Computed values

SnTaF6 in Fm-3m | mBEEF (remark: doubtful: it includes the strain energy of another functional's geometry) | ΔHf: -2.75 eV atom⁻¹
monoclinic Cd3S2Se in C2/c | rev-vdW-DF2 | ΔHf: -0.60 eV atom⁻¹
orthorhombic BaBi2CaZn in Cmc21 | r2SCAN meta-GGA | ΔHf: -0.88 eV atom⁻¹
tetragonal NbSn2Ta2 in P4/mbm | GGA-PBEsol | ΔHf: 0.17 eV atom⁻¹
Y2In3Al3 in Pmmm | HSE06 hybrid DFT | ΔHf: -0.45 eV atom⁻¹
tetragonal As2CoHfSr in I-4m2 | HSE06 hybrid DFT | ΔHf: -0.92 eV atom⁻¹
triclinic AgInSeSnTe3 in P1 | WC | ΔHf: -0.19 eV atom⁻¹
Y3ScC2S2 in P3m1 | PET-OMat-S (machine-learned potential) | ΔHf: -1.31 eV atom⁻¹
trigonal Al9Sc2Zr in P-3m1 | MS-B86bl | ΔHf: -0.45 eV atom⁻¹
cubic Ba2O6SnZr in Fm-3m | SCAN+rVV10 | ΔHf: -3.18 eV atom⁻¹
tetragonal AlYZr in P4/nmm | r2SCAN+SOC | ΔHf: -0.32 eV atom⁻¹
hexagonal AgBa2LiSb2 in P-6m2 | HSE06 hybrid DFT | ΔHf: -1.02 eV atom⁻¹